* MgCdGe2P4 [I-4]: HISS computed band gap E_g 2.43 eV
* In2Te5 [C2/m], +2.25% uniaxial strain along [010]: r2SCAN+D4 computed E_g (direct) 1.221 eV
* Na2YAgI5Br [P1]: PBEsol (remark: doubtful: the cell and its end members may not have kept one structure) formation energy referenced to the R3 phases of Na2YAgI6 and Na2YAgBr6 -6.076 meV/atom
* BaSrF2 [R-3m]: PBEsol bulk modulus B 37 GPa
* Ca3Zn2Ga [P4/mmm], +0.5% biaxial strain in the (100) plane: PET-OMAD-S (machine-learned potential) wavenumber of the lowest-lying optical phonon at the Brillouin zone centre (negative if imaginary) 83.24 1/cm
* WTi3CN [Amm2]: PBEsol formation energy -0.89 eV atom⁻¹
* InGa2Al2N5 [Cm]: HLE16 (remark: doubtful) hole effective mass (harmonic mean over directions) 1.163 m_0
* ScRh2NiB [P4/mmm]: WC volume 12.9 Å³ per atom